Simulation summary

HISS gives an O vacancy near the monoclinic-HfO₂(001)/amorphous-SiO₂ interface (0.2 Å into the monoclinic HfO2 from interface 1, at a site bonded to 2 Hf + 1 Si) (remark: one site in one model; the same calculation in HSE06 missed its lab check) a transition level above valence band of monoclinic HfO2 (0/-1) of 6.02 eV and a transition level above valence band of monoclinic HfO2 (-1/-2) of 6.29 eV.